Formula & Symmetry & System & Functional & Remark & Result \\
\hline
1T-HfSe$_2$ & P$\bar{3}$m1 & sheet, 1 ML & GGA-PBEsol & - & hole mass (harmonic mean over directions) 0.170 m_e \\
BiSbSe$_2$Te & R3m & - & DFT-LDA & doubtful: the gap is so narrow that the bands may be inverted & hole mass (harmonic mean over directions) 0.111 m_e \\
GeHfO$_8$TiZr & P2 & - & GGA-PBE & doubtful & hole mass (harmonic mean over directions) 3.035 m_e \\
Ge$_3$N$_4$O$_2$Si & P1 & - & GGA-PBE & - & hole mass (harmonic mean over directions) 1.626 m_e; shear modulus (Hill average) 61.51 GPa; Young's modulus (Hill average) 149.2 GPa; highest zone-centre vibration of the computed cell 936.8 cm⁻¹; energy of mixing from Ge2N2O and Si2N2O in the Imm2 structure 6.641 meV/atom; Poisson's ratio (Hill average) 0.213 \\
Al$_3$GaMgO$_8$Zn & R3m & - & GGA-PBE & doubtful & hole mass (harmonic mean over directions) 1.184 m_e \\
BaO$_6$SnSrTi & Pmm2 & - & RPBE & doubtful & hole mass (harmonic mean over directions) 1.082 m_e \\
GaInS$_2$ & Pmn2$_1$ & - & GGA-PBEsol & - & hole mass (harmonic mean over directions) 0.449 m_e; shear modulus (Hill average) 25.25 GPa; Young's modulus (Hill average) 61.21 GPa; highest zone-centre vibration of the computed cell 356.7 cm⁻¹; energy of mixing from InS and GaS in the Pnnm structure 9.002 meV/atom; Poisson's ratio (Hill average) 0.212 \\
Bi$_2$GeSe$_4$ & R3m & - & r2SCAN+rVV10 & - & hole mass (harmonic mean over directions) 0.459 m_e \\
CPbSSi & R3m & - & PBE+D3(BJ) & doubtful & hole mass (harmonic mean over directions) 0.798 m_e \\
GeS$_4$Si & I$\bar{4}$ & - & r²SCAN & - & hole mass (harmonic mean over directions) 1.214 m_e \\
Sr2HfTiO6 & P4mm & - & r²SCAN & doubtful & hole mass (harmonic mean over directions) 1.259 m_e \\
MoSeTe & P63mc & - & r²SCAN & - & hole mass (harmonic mean over directions) 1.090 m_e \\
Cd$_2$Hg$_3$PbS$_3$Se$_3$ & P31m & - & r²SCAN & doubtful & hole mass (harmonic mean over directions) 1.389 m_e \\
O$_4$SnZr & - & sheet & GGA-PBEsol & - & hole mass (harmonic mean over directions) 1.814 m_e \\
GaO$_3$Sc & C2/m & - & GGA-PBE & doubtful & hole mass (harmonic mean over directions) 1.436 m_e \\
CdMgO$_4$Zn$_2$ & Amm2 & - & GGA-PBEsol & - & hole mass (harmonic mean over directions) 0.481 m_e; shear modulus (Hill average) 27.03 GPa; Young's modulus (Hill average) 75.13 GPa; highest zone-centre vibration of the computed cell 574.7 cm⁻¹; energy of mixing from MgZnO2 and CdZnO2 in the Cmmm structure 16.01 meV/atom; Poisson's ratio (Hill average) 0.389 \\
Sr2F3Cl & R3m & - & GLLB-SC & doubtful & hole mass (harmonic mean over directions) 3.288 m_e \\
MoO$_6$W & Pmn2$_1$ & sheet, 1 ML & r2SCAN+rVV10 & - & hole mass (harmonic mean over directions) 1.153 m_e \\
Mo$_2$SSe$_3$ & Cm & sheet, 1 ML & PBE+D3(BJ) & - & hole mass (harmonic mean over directions) 0.655 m_e \\
InN$_3$ScY & I4mm & - & r²SCAN & - & hole mass (harmonic mean over directions) 0.405 m_e \\
CaO$_3$Ti & R$\bar{3}$ & - & r²SCAN & doubtful & hole mass (harmonic mean over directions) 2.091 m_e \\
AlInN$_3$Y & Imm2 & - & GGA-PBE & - & hole mass (harmonic mean over directions) 0.425 m_e \\
Pt3CaBaO8 & R3m, no. 160 & - & DFT-LDA & - & hole mass (harmonic mean over directions) 2.652 m_e; shear modulus (Hill average) 37.64 GPa; Young's modulus (Hill average) 102.9 GPa; highest zone-centre vibration of the computed cell 662.8 cm⁻¹; energy of mixing from Ca2Pt3O8 and Ba2Pt3O8 in the R-3m structure 27.91 meV/atom; Poisson's ratio (Hill average) 0.367 \\
HfS$_4$Zr & Imma & - & GGA-PBE & doubtful & hole mass (harmonic mean over directions) 0.487 m_e \\
PdPtSb$_2$Sc$_2$ & P$\bar{4}$m2 & - & r²SCAN & - & hole mass (harmonic mean over directions) 0.245 m_e; shear modulus (Hill average) 55.31 GPa; Young's modulus (Hill average) 143.1 GPa; energy of mixing from ScPdSb and ScPtSb in the F-43m structure 2.419 meV/atom; Poisson's ratio (Hill average) 0.294; longitudinal speed of sound in a polycrystal 4.793 km/s \\
LiO$_2$Sb & P4mm & - & rev-vdW-DF2 & - & hole mass (harmonic mean over directions) 0.970 m_e \\
LiNa$_3$O$_{12}$Ta$_4$ & R32 & - & r²SCAN & doubtful & hole mass (harmonic mean over directions) 4.129 m_e \\
Cu$_2$InO$_4$Sc & C2/m & - & PBEsol+U & doubtful & hole mass (harmonic mean over directions) 2.886 m_e \\
AlAs$_3$Ga$_5$P$_3$ & Pm & - & GGA-PBEsol & - & hole mass (harmonic mean over directions) 0.166 m_e; shear modulus (Hill average) 46.88 GPa; Young's modulus (Hill average) 117.0 GPa; Poisson's ratio (Hill average) 0.248; Vickers hardness (empirical estimate) 7.079 GPa; longitudinal speed of sound in a polycrystal 5.583 km/s \\
WSSe & P-3m1 & sheet, 3 layers & DFT-LDA & - & hole mass (harmonic mean over directions) 0.680 m_e \\
β-GaInO$_3$ & - & - & GGA-PBE & doubtful & hole mass (harmonic mean over directions) 0.567 m_e \\
Bi2Sc2S3Te3 & Cm & - & r2SCAN+rVV10 & - & hole mass (harmonic mean over directions) 0.432 m_e \\